Calculations on one N2 molecule on suspended single-layer hexagonal BN containing a triangular four-atom vacancy, one N and its three neighbours removed, with 6 edge atoms each passivated by a single H (at the transition state for permeation) with r2SCAN+rVV10 (remark: within the noise) yield a ν‡ along the reaction coordinate (sheet held fixed) of 92 cm⁻¹.